Simulation summary

When the reaction Hhfac → C5HF6O2* + H* (by C-H scission; Hhfac = hexafluoroacetylacetone (enol)) on clean (0001) surface of ruthenium (1.01 nm² periodic slab, gas held at 10 Pa) is calculated with transition-state theory on rev-vdW-DF2//r2SCAN+rVV10 (remark: this method missed its lab check on sticking probabilities), the Arrhenius activation energy of the surface reaction starting from the adsorbed state at 250 °C is 0.59 eV, the decadic logarithm of the rate coefficient in s⁻¹ for reaction out of the adsorbed state at 250 °C is 8.2, the log10 of the rate constant of the reverse reaction in s⁻¹ at 250 °C is 6.9 and the base-10 logarithm of the reactive sticking coefficient, 250 °C is 0.0. We ran transition-state theory on rev-vdW-DF2//r2SCAN+rVV10 on the reaction O-H* + Ru(tmm)(CO)3 → O-Ru(CO)3(tmm·H)* (Ru(tmm)(CO)3 = tricarbonyl(trimethylenemethane)ruthenium) at a full inhibitor layer of 1,2,4-triazole (bound by triazole + OH* → C2H2N3* + H2O; 3.4 per nm²), less one molecule per cell, on a-SiO2 slab with 4.1 surface OH per nm² (1.45 nm² periodic slab, gas held at 10 Pa) (remark: not checked against measurements; one patch of a glass that a learned potential made; the slab has a lower form; with estimated vibrations) and found that its Arrhenius activation energy of the surface reaction starting from the adsorbed state at 250 °C is 1.47 eV, its decadic logarithm of the rate coefficient in s⁻¹ for reaction out of the adsorbed state at 250 °C is -1.4, its log10 of the rate constant of the reverse reaction in s⁻¹ at 250 °C is 3.5 and its log₁₀ of the forward reaction rate per surface site (s⁻¹) at 250 °C, back reaction ignored is -10.0.